Computed values

## amorphous In-Ga-Zn oxide (In:Ga:Zn = 3:2:1), O atom (bonded to 3 In and 1 Zn; 3.98 Å from the defect) at interstitial H (charge -1; as H on metal; nearest metals In at 1.9 Å, In at 2.2 Å, In at 2.7 Å, In at 2.8 Å and Ga at 2.9 Å)
DFT-r2SCAN results
remark: not checked against measurements; a learned potential made the glass; usually not the lowest form at this charge; without the cell's charged background, about 0.2 eV higher per unit of positive charge; with the core hole its sign may differ
initial-state oxygen 1s core-electron binding energy minus its mean value in the film without defects: -0.12 eV
initial-state O 1s core-level binding energy shift relative to the same atom in the defect-free structure: -0.26 eV

## a-Ga-Zn-O (cation ratio Ga:Zn = 1:1), O atom (bonded to 1 Ga and 3 Zn; 3.33 Å from the defect) at an O vacancy (charge 0; the missing O was bonded to 2 Ga and 1 Zn; nearest metals Ga at 1.4 Å, Zn at 1.9 Å, Ga at 2.0 Å, Ga at 3.3 Å and Ga at 3.4 Å)
DFT-r2SCAN results
remark: not checked against measurements; a learned potential made the glass; with the core hole its sign may differ
initial-state oxygen 1s core-electron binding energy minus its mean value in the film without defects: -0.35 eV
initial-state O 1s core-level binding energy shift relative to the same atom in the defect-free structure: -0.36 eV